At the scalar-relativistic PBE0 level, an isolated pair of neutral Se and In atoms (lowest electronic state found, relative to the separate atoms) (remark: not checked against measurements; the basis may hold a barely bound electron too tightly) shows an interaction energy at a separation of 0.4 Å of 4798.2 eV.

At the r2SCAN-D4//ωB97X-D3(BJ) level, the gas-phase dissociative ionization e⁻ + CoO2 → CoO⁺ + O + 2 e⁻ (remark: not checked against measurements; a ground state's spin is unsure) shows a minimum energy thermochemically required for the reaction at 0 K of 12.52 eV.

At the a mean-field microkinetic model on rev-vdW-DF2 (worse than guessing on published processes) level, thermal ALD of MoSi2 on the Si-terminated (112) face of MoSi2 in its tetragonal structure (MoF6 pulse then SiH3Cl pulse) (doses: 10 Pa for 2 s then 100 Pa for 10 s, with 5 s purges) (remark: this model missed its lab check; some by-products' volatility is assumed; saturation is unsure, as dense layers rebuild the surface; no growth of MoSi2; that may be false, as this functional puts deposition too far uphill) shows a net per-cycle Mo growth at 100 °C of 0.00 atoms/nm², a net per-cycle Si growth at 100 °C of 0.00 atoms/nm², a net per-cycle Mo growth at 200 °C of 0.00 atoms/nm², a net per-cycle Si growth at 200 °C of 0.00 atoms/nm², a net per-cycle Mo growth at 300 °C of -0.043 atoms/nm² and a net per-cycle Si growth at 300 °C of -0.088 atoms/nm².

At the LAK + Boltzmann transport level, Pnma Rh2Si(010) with one adsorbed C atom per cell (80 Å² surface cell) (remark: the same calculation in r2SCAN missed its lab check on pure metals; a wider cell would probably scatter more) shows a fraction of drift momentum lost in surface scattering, 1 - p (0 if specular) of 0.628, a Δρ·d per surface, thick-film limit, averaged over current directions of 15.05 μΩ cm nm, a (ρ_film − ρ_0)·t/2 for a thick film with two identical surfaces, j ∥ [100] of 19.89 μΩ cm nm, a (ρ_film − ρ_0)·t/2 for a thick film with two identical surfaces, j ∥ [001] of 10.21 μΩ cm nm, a diffuse scattering cross section per defect of 13.6 Å² and a defect-induced increase in the resistivity-thickness product, scaled to a defect density of 1 nm⁻² of 3.25 μΩ cm nm.

At the transition-state theory on optB88-vdW//r2SCAN+rVV10 level, the reaction MoCl5 → MoCl4* + Cl* at a full inhibitor layer of ethanol (bound by EtOH → C2H5O* + ½ H2; 5.9 per nm²) on clean Mo(110) surface (1.54 nm² surface unit cell, gas-phase pressure of 10 Pa) (remark: not checked against measurements; an upper limit; the inhibitors move aside, over an unknown barrier; with estimated vibrations) shows a log10 of the reactive sticking coefficient at 400 °C of 0.0.

According to r2SCAN+rVV10, a surface O atom (bonded to 3 Ge; 1.2 Å below the surface's top heavy atom; one of 12 alike) of clean (110) face of GeO2 in the rutile structure has a distance from O to its nearest bonded Ge neighbour of 1.87 Å and a length of the longest oxygen–germanium bond of 1.96 Å.

According to DLPNO-CCSD(T)/CBS//B3LYP-D4 plus ωB97M-V/SMD solvation, Si–Br cleavage through HF-assisted water attack on SiH3-Br in aqueous solution (extra explicit waters: 3, etchant: 1 M, mechanism: associative) (remark: this method missed its lab check; rough, as its top isn't a saddle) has a maximum Gibbs energy rise from the reactants or any on- or off-path minimum to a later transition state at 25 °C of 34.8 kJ/mol and a lg(k/s⁻¹) per bond from Eyring theory at 25 °C and c(etchant) = 1 mol/L of 6.7.

At the rev-vdW-DF2//r2SCAN+rVV10 level, MoOCl4 adsorbed on a full inhibitor layer of (dimethylamino)trimethylsilane (bound by SiMe3(NMe2) + H* → SiC3H9* + C2H7N; 2.8 per nm²), less one molecule per cell, on OH-terminated amorphous SiO2 (4.1 OH nm⁻²) (surface cell area 1.45 nm²) (remark: not checked against measurements; one patch of a glass that a learned potential made; the slab has a lower form) shows an adsorption energy for molecular (undissociated) adsorption, negative if favorable of -0.54 eV.